Calculated properties

- (10-10) surface of GaN with one OH bonded to each surface Ga and one H bonded to each surface N, recoil ejection of Ga(OH) from the surface, T = 0 K, supercell area 0.99 nm², one trajectory following a 12.06 eV outward normal recoil of the whole Ga(OH) species, with its Ga atom 2.15 Å deeper than the topmost atom and 3 Ga–N bonds to the surface: r2SCAN molecular dynamics magnetic moment summed over the atomic spheres of the Ga(OH) at 10.3 fs 0.00 μ_B, magnetic moment summed over the atomic spheres of the Ga(OH) at 20.8 fs 0.00 μ_B, magnetic moment summed over the atomic spheres of the Ga(OH) at 34.3 fs 0.00 μ_B, magnetic moment summed over the atomic spheres of the Ga(OH) at 50.8 fs 0.00 μ_B, magnetic moment summed over the atomic spheres of the Ga(OH) at 73.3 fs 0.21 μ_B, magnetic moment summed over the atomic spheres of the Ga(OH) at 103.3 fs 0.33 μ_B